DFT results

Calculations on cubic Pr2O3 (110) with a L21 Co2FeSi (110) overlayer with r2SCAN+rVV10 with HSE06 band edges (remark: this method failed a lab check: a barrier's change between two metals on one substrate; 4f levels left out) yield an n-type SBH of 2.10 eV and a p-type SBH of 2.95 eV.
With r2SCAN+rVV10 with HSE06 band edges, we obtain for SiO2 (110) [I-42d] with a hexagonal NdGa2 (0001) overlayer (remark: this method failed a lab check: a barrier's change between two metals on one substrate; 4f levels left out) an n-type SBH of 2.62 eV and a p-type SBH of 5.21 eV.